First-principles data

formula & symmetry & system & theory & remark & result \\
\hline
Zn2Au2LaLi & C2/m, No. 12 & - & HSE06 & - & N(E) within ~0.4 eV of E_F 0.440 states/eV per atom \\
SnTi4C2Se & P-6m2, No. 187 & neutral antisite Ti on the Sn sublattice, 32-atom simulation cell & LDA & - & N(E) within ~0.4 eV of E_F 0.551 states/eV per atom \\
Al3Ca4Si & Pmm2, No. 25 & - & r2SCAN-L & - & N(E) within ~0.4 eV of E_F 0.581 states/eV per atom \\
SnV4C2Se & P-6m2, No. 187 & B substituting for C, on 1 of 8 sublattice sites & r2SCAN-L & - & N(E) within ~0.4 eV of E_F 0.750 states/eV per atom \\
AlNb14B13 & C2, No. 5 & - & HSE06 & - & N(E) within ~0.4 eV of E_F 0.205 states/eV per atom \\
Ni2Ti3HfSi4 & Amm2, No. 38 & - & HISS & - & N(E) within ~0.4 eV of E_F 0.313 states/eV per atom; mixing energy relative to Ti2NiSi2 and Hf2NiSi2 in the P4/mbm structure 5.576 meV atom⁻¹ \\
RuV5Si2 & P-4m2, No. 115 & neutral Ru vacancy, 32-atom simulation cell & r2SCAN & - & N(E) within ~0.4 eV of E_F 0.715 states/eV per atom \\
AlPd2 & Pnma, No. 62 & Au substituting for Pd (site 2 of 2), on 1 of 16 sublattice sites & vdW-DF3-opt2 & - & N(E) within ~0.4 eV of E_F 0.344 states/eV per atom \\
IrRu7Si8 & Fmmm, No. 69 & neutral Si vacancy (next to 2 Ir and 6 Ru), 32-atom simulation cell & HSEsol & doubtful & N(E) within ~0.4 eV of E_F 0.138 states/eV per atom \\
GaZr3O & Cmcm, No. 63 & - & LDA & - & N(E) within ~0.4 eV of E_F 0.610 states/eV per atom \\
Mo3Hf2Si4 & P21/c, No. 14 & - & HSE06 & - & N(E) within ~0.4 eV of E_F 0.437 states/eV per atom \\
Al6CoGe2 & P31m, No. 157 & - & LDA & - & N(E) within ~0.4 eV of E_F 0.295 states/eV per atom \\
Mg4IrZn & I4/m & Au substituting for Ir, 1 in 10 & r2SCAN & - & N(E) within ~0.4 eV of E_F 0.393 states/eV per atom \\
SnInSr2 & P21/m, No. 11 & Hf substituting for Sr (next to 4 In and 3 Sn), on 1 of 16 sublattice sites & SOGGA & - & N(E) within ~0.4 eV of E_F 0.566 states/eV per atom \\
Zr2Te & C2/m, No. 12 & neutral antisite Zr on the Te sublattice (site 2 of 2), 36-atom simulation cell & PBEsol & - & N(E) within ~0.4 eV of E_F 0.968 states/eV per atom \\
Sn2Zn3CuPt & P63/mmc, No. 194 & Pb substituting for Sn, on 1 of 12 sublattice sites & r2SCAN & - & N(E) within ~0.4 eV of E_F 0.252 states/eV per atom \\
Pt3IrSi4 & Pm, No. 6 & Ag substituting for Pt (site 3 of 3), 16.7% Ag doping & r2SCAN & - & N(E) within ~0.4 eV of E_F 0.223 states/eV per atom \\
Sc3Se2 & Pnma & - & HSE06 & - & N(E) within ~0.4 eV of E_F 0.399 states/eV per atom \\
Cr3Ti2Zr2N7 & R3m, No. 160 & C substituting for N (site 1 of 7), 4.76% C doping & PBEsol & - & N(E) within ~0.4 eV of E_F 0.445 states/eV per atom; electron spin polarization in an energy window around E_F 16.08 %; total magnetization of the cell 19.4 μB; highest spin moment of any atom 2.171 μB \\
Y8Sb3PTe4 & R-3m, No. 166 & Pb substituting for Sb, on 1 of 6 sublattice sites & BEEF-vdW & - & N(E) within ~0.4 eV of E_F 0.399 states/eV per atom \\
Nb5S2 & P-1, No. 2 & - & HSE06 & - & N(E) within ~0.4 eV of E_F 0.540 states/eV per atom \\
Cu3Si & Pmmn, No. 59 & Fe substituting for Cu (site 1 of 2), on 1 of 24 sublattice sites & r2SCAN & - & N(E) within ~0.4 eV of E_F 0.280 states/eV per atom; electron spin polarization in an energy window around E_F -7.97 %; total magnetization of the cell 2.383 μB; highest spin moment of any atom 2.518 μB \\
orthorhombic TiLaO3 & Pnma, No. 62 & - & vdW-DF-cx & doubtful & N(E) within ~0.4 eV of E_F 0.501 states/eV per atom \\
NbTa2N3 & Amm2, No. 38 & neutral Nb vacancy, 30-atom simulation cell & PBEsol & - & N(E) within ~0.4 eV of E_F 0.210 states/eV per atom \\